## HfO2 (space group Pca21), Al on Hf's site next to Si on Hf's site, charge 0, spin 1/2, about C1 symmetry
r2SCAN on HSE06 geometries results
remark: a lower, rearranged state exists; the electron may be partly the host's own
net spin magnetization summed over all Al sites: -0.01 electrons
net spin magnetization summed over all Hf sites: -0.01 electrons
net spin magnetization summed over all O sites: 1.03 electrons
net spin magnetization summed over all Si sites: 0.00 electrons

## amorphous Ga-Zn-O with Ga:Zn = 1:5, Zn atom (with a share of the trapped electrons; neighbours O at 1.99, 2.15 and 2.15 Å; nearest metal Zn at 2.42 Å; 1.63 Å from the defect) at an O vacancy (charge 0; the missing O was bonded to 1 Ga and 2 Zn; nearest metals Zn at 1.6 Å, Zn at 1.6 Å, Ga at 2.4 Å, Zn at 2.7 Å and Zn at 2.8 Å)
r2SCAN ΔSCF results
remark: not checked against measurements; a learned potential made the glass
Zn 2p core-level binding energy shift relative to the Zn average in the defect-free film: -0.16 eV

## Si28B6P4O75 model of BPSG with three B and two P for every 14 Si, reaction B-O + H2S → B-SH + H-O of one molecule with one B-O bond, prior to reaction, with the molecule alongside one representative 1.36 Å bond between the attacked B, bound to 3 O, and the leaving O, bridging 1 B and 1 Si at 137°
r2SCAN+rVV10 results
remark: the glass is a bond-switching model
Bader charge on B at the site of attack: 2.44 e
q_Bader(leaving O): -1.62 e
Bader charge on the S atom of the molecule: 0.05 e
Bader charge of the transferred hydrogen: 0.00 e

## otherwise H-covered InN(0001), reaction SiH2(g) + NH2* → NH(SiH3)* (insertion in a surface bond) at a surface In atom, H on three top atoms in four, a neighbouring In bears H, 1.30 nm² cell
RPBE//r2SCAN+rVV10 results
remark: not checked against measurements; a higher saddle may lie on the way; a structure isn't fully relaxed; the surface rearranged as it relaxed
relative energy of the transition state (zero = separated reactants): 0.07 eV